First-principles data

Calculations on a P_N center (site 1 of 3) in Mg2LaTaN4 [Pmn21] (1 in every 16 substituted) with DD-r2SCANH yield a computed widest gap near the Fermi level of 3.798 eV and a computed gap between filled and empty levels of 3.798 eV.
With PET-MAD-S 1.6 (machine-learned potential), we obtain for an Al_Sn center (site 1 of 3) in Sr2Cu3ZnSn4 [C222] (1 in every 12 substituted) a substitution energy of 0.12 eV.
Calculations on a (11-20)-oriented surface of hcp gold (8.6 Å thick film) with mBEEF (remark: doubtful) yield a density of states within about 0.2 eV of the Fermi level of 0.229 states/eV per atom.
With r²SCAN, we obtain for a (100) film of SrScHfPt2 (about 9 Å thick, with Ni for the outermost Pt) a net magnetic moment of 0.10 μB per atom.
With PBEsol, we obtain for a neutral Ta_W center in Ta2V3W [R-3m] (pure-element reservoirs, 24-atom supercell) a formation energy of 0.63 eV.
With PBEsol, we obtain for RhZnSn [F-43m] a lowest optical phonon at the zone centre (negative if imaginary) of 152.2 cm⁻¹.
With LDA, we obtain for Pd5Se [C2/m] (remark: doubtful: it includes the strain energy of another functional's geometry) a formation energy of -0.05 eV per atom.
Calculations on a (110)-oriented surface of lithium cadmium borate (LiCdBO3) [P-1] (13.1 Å thick film) with HSE06 yield a mean distance to the nearest neighbour of 1.584 Å, a distance between the film's outermost nuclei of 11.85 Å and a shortest distance between two atoms of 1.354 Å.
Calculations on Ti6Zn5CoN2 [Cm] (two solute atoms near each other) with PBEsol yield a density of states within about 0.4 eV of the Fermi level of 0.726 states/eV per atom and an interaction energy of the pair (negative for attraction) of -0.270 eV.
Calculations on NbV4Pt5 [P4/mmm] with PBEsol yield a formation energy of -0.59 eV per atom.
Calculations on the (110) surface of Mn4Co3Ni [P4/mmm] (8.0 Å film) with HSE06 yield a density of states within about 0.2 eV of the Fermi level of 0.241 states/eV per atom and a largest spin moment on one atom of 3.996 μB.
With rMS-RPBEl, we obtain for a (100)-oriented surface of CaAuGa [Imm2] (9.0 Å thick film) (remark: doubtful: it includes the strain energy of another functional's geometry) a surface energy of 0.94 J/m².
With PBEsol, we obtain for Mg2Zn3S4Te [R3m] a shear modulus (Hill average) of 17.28 GPa, a Young's modulus (Hill average) of 47.35 GPa, an elastic constant C11 of 94.41 GPa, an elastic constant C12 of 45.29 GPa, an elastic constant C13 of 37.51 GPa and an elastic constant C33 of 117.8 GPa.
With HISS, we obtain for a (110)-oriented surface of ordered Zr0.8Ti0.2C [I4/mmm] (6.9 Å thick film) (remark: doubtful: it includes the strain energy of another functional's geometry) a surface energy of 1.72 J/m².
With PBEsol, we obtain for Mo3Ru2Ni [P-6m2] a lowest optical phonon at the zone centre (negative if imaginary) of 68.97 cm⁻¹.
With PBEsol, we obtain for Hf6Co4SiGe5 [Cm] a computed band gap of 0.00 eV.
With r²SCAN, we obtain for a neutral V_Ga center (5-fold site) in Sr2Pt4Ga3As [C222] (calculated in a cell of 30 atoms) a mean outward shift of the defect site's first shell of neighbours of -0.036 Å and a largest shift of a host atom of 0.376 Å.
With r²SCAN, we obtain for a (100)-oriented surface of VHfTaO6 [P42nm] (4.7 Å thick film) a surface energy of 1.33 J/m².
With rev-vdW-DF2, we obtain for a (11-20)-oriented surface of InAuCuBi [P3m1] (6.5 Å thick film) a density of states within about 0.2 eV of the Fermi level of 0.535 states/eV per atom.
Calculations on a neutral O vacancy (site 3 of 3) in ScGeNbO6 [P42nm] (36-atom cell, from the pure elements) with BEEF-vdW (remark: doubtful: it includes the strain energy of another functional's geometry) yield a formation energy of 4.25 eV.
With SevenNet-l3i5 (machine-learned potential), we obtain for a neutral Cl_i center in W6PCl17 [Imm2] (pure-element reservoirs, 24-atom supercell) (remark: doubtful: it includes the strain energy of another functional's geometry) a formation energy of 0.92 eV.
Calculations on MgAgCl3 [R-3] with HISS yield a computed smallest direct gap of 5.485 eV.
Calculations on Cu substituting for Al (site 2 of 2) in rhombohedral Al4C3 [R-3m] (1 in 16) with SCAN (remark: doubtful: it includes the strain energy of another functional's geometry) yield a substitution energy of 3.29 eV.
With r²SCAN, we obtain for the (010) surface of Tl3SeF [P21/m] (8.5 Å film) an ionization potential of 4.53 eV.
Calculations on a neutral Zr vacancy (site 1 of 2) in HfZr2PtTe8 [P3m1] (36-atom cell) with r2SCAN+D3(BJ) yield a mean outward shift of the defect site's first shell of neighbours of -0.066 Å and a largest shift of a host atom of 0.278 Å.
With r²SCAN, we obtain for a (101)-oriented surface of Y5Sc4In4 [I4/m] (4.4 Å thick film) a density of states within about 0.2 eV of the Fermi level of 0.808 states/eV per atom.
With HSE06, we obtain for CrRu2 [C2/m] (remark: doubtful: it includes the strain energy of another functional's geometry) a formation energy of 0.46 eV per atom.
Calculations on Au8CuSn2 [Immm] with PBEsol yield a density of states within about 0.4 eV of the Fermi level of 0.337 states/eV per atom.
Calculations on a neutral Se_Te center in Cd3ZnSe3Te [R3m] (pure-element reservoirs, 32-atom supercell) with HSE06 yield a formation energy of -0.47 eV.
Calculations on the (001) surface of Ti8Al [I4/mmm] (7.9 Å film) with HSE06 (remark: doubtful: it includes the strain energy of another functional's geometry) yield a surface energy of 1.87 J/m².
Calculations on the (110) surface of Co2PtNi2Al5 [P4/mmm] (6.0 Å film) with HSE06 yield a computed band gap of 0.00 eV.
With HSE06, we obtain for a Hg_In center (site 1 of 2) in In2Al5As7 [R3m] (1 in every 6 substituted) a computed widest gap near the Fermi level of 1.290 eV and a computed gap between filled and empty levels of 0.000 eV.